DFT results

Ga2GeO5 in Pnnm, Cd substituting for Ga (6-fold site), 1 in 8 by r2SCAN -> a-axis length 8.169 Å, unit-cell edge length b 8.368 Å, lattice constant c 5.916 Å, mean dopant–neighbour distance over the 6 closest atoms 2.201 Å, per-atom volume change ΔV/V0 2.872 %
Ir6RuCr in P4/mmm, no. 123, silver atom occupying an iridium lattice site (site 1 of 2), 1/24 substitution by r2SCAN -> a-axis length 5.413 Å, lattice constant c 3.830 Å, mean dopant–neighbour distance over the 12 closest atoms 2.751 Å, per-atom volume change ΔV/V0 0.639 %
Co2CaP2 in P3221, no. 154, ruthenium atom occupying a cobalt lattice site (site 2 of 2), 1/12 substitution by r2SCAN -> a-axis length 6.378 Å, lattice constant c 6.545 Å, mean dopant–neighbour distance over the 4 closest atoms 2.245 Å, per-atom volume change ΔV/V0 1.528 %
Al3Cu2 in P-3m1, no. 164, rhenium atom occupying an aluminum lattice site (6-fold site), 1/18 substitution by r2SCAN -> a-axis length 4.117 Å, lattice constant c 4.979 Å, mean dopant–neighbour distance over the 6 closest atoms 2.646 Å, per-atom volume change ΔV/V0 0.479 %
ScCr2AlS6 in R3 by r2SCAN -> a-axis length 6.132 Å, lattice constant c 16.69 Å
FeCu3Se4 in P-43m, no. 215 by r2SCAN -> a-axis length 5.524 Å
SnLiBr3 in P21/m, no. 11 by r2SCAN -> a-axis length 7.246 Å, unit-cell edge length b 4.344 Å, lattice constant c 10.22 Å, D_calc 3.773 g/cm^3, avg. NN distance rNN 2.669 Å, conventional-cell β 90.77 °
ScCuSe2 in C2/m by HSE06 -> a-axis length 14.46 Å, unit-cell edge length b 3.905 Å, lattice constant c 6.729 Å, D_calc 5.253 g/cm^3, avg. NN distance rNN 2.502 Å, conventional-cell β 117.5 °; vs lab value: ScCuSe2 (trigonal, P-3): density 5.39 g/cm³ (X-ray)
H2MnP2O7 in C2/c, no. 15 by r2SCAN -> a-axis length 7.100 Å, unit-cell edge length b 7.878 Å, lattice constant c 9.394 Å
ScIn3GaN5 in Imm2, Ge substituting for In (site 1 of 3), 1 in 15 by r2SCAN -> a-axis length 3.431 Å, unit-cell edge length b 3.441 Å, lattice constant c 24.25 Å, mean dopant–neighbour distance over the 4 closest atoms 1.895 Å, per-atom volume change ΔV/V0 -1.016 %
RhV7 in I4/mmm, no. 139 by r2SCAN -> a-axis length 4.204 Å, lattice constant c 11.92 Å, D_calc 7.242 g/cm^3, avg. NN distance rNN 2.546 Å, separation of the closest pair of atoms 2.532 Å
Ge3Si in C2, no. 5, aluminum atom occupying a silicon lattice site (next to 3 Ge and 1 Si), 1/6 substitution by r2SCAN -> a-axis length 8.365 Å, unit-cell edge length b 8.355 Å, lattice constant c 6.982 Å, mean dopant–neighbour distance over the 4 closest atoms 2.498 Å, per-atom volume change ΔV/V0 0.881 %
bismuth oxyselenide (Bi2O2Se) in I4/mmm, no. 139, iron atom occupying a bismuth lattice site, 1/10 substitution by HSE06 -> a-axis length 3.854 Å, lattice constant c 12.21 Å, mean dopant–neighbour distance over the 4 closest atoms 1.967 Å, per-atom volume change ΔV/V0 -1.368 %
In3PdZr12 in P4/mmm, no. 123, titanium atom occupying a zirconium lattice site (site 3 of 5), doped with 4.17% titanium by r2SCAN (remark: doubtful: the cells may differ in a second way, such as a distortion that only some of them made, so their differences needn't come from the stated change) -> a-axis length 4.430 Å, lattice constant c 17.65 Å, mean dopant–neighbour distance over the 12 closest atoms 3.106 Å, per-atom volume change ΔV/V0 -0.821 %
Nb2Si3C5 in P3m1 by r2SCAN -> a-axis length 3.174 Å, lattice constant c 13.64 Å
Ge10Si5C in P1, no. 1 by r2SCAN -> a-axis length 3.867 Å, unit-cell edge length b 6.706 Å, lattice constant c 12.80 Å